| compound | symmetry | system | theory | result |
|---|---|---|---|---|
| cubic Ba2TiSnO6 | Fm-3m | (110) plane strained biaxially by +1.5% | DFT (PBE) | strain-induced change in total energy 5.530 meV/atom; average in-plane stress (tensile positive) 4.366 GPa |
| orthorhombic Fe2PtPd3Ni2 | Pmm2 | - | DFT (PBEsol) | longest center-to-vertex distance in the Pd coordination polyhedron 2.742 Å |
| tetragonal W4VN5 | I4/m | - | SevenNet-l3i5 (machine-learned potential) | lowest optical phonon frequency at Γ (imaginary shown as negative) 28.29 cm⁻¹ |
| monoclinic Co2NiSn2S2 | C2/m | uniaxial [001] strain of +2% | MACE-MPA-0 (machine-learned potential) | V/N 16 Å^3/atom |